* GaB2As3 (P3m1, trigonal), Si-on-Ga substitution (Si_Ga) (site 2 of 2), 16.7% Si-doped: r²SCAN DOS within ~0.4 eV of E_F 0.195 states/eV per atom
* YBiSbO4Br (I4/mmm, tetragonal): PBEsol m_h* (harmonic average over directions) 0.973 m₀, largest normal-mode wavenumber at the simulation cell's Brillouin-zone center 562.5 cm-1, mixing enthalpy with respect to P4/mmm YBi2O4Br and P4/mmm YSb2O4Br -15.27 meV atom⁻¹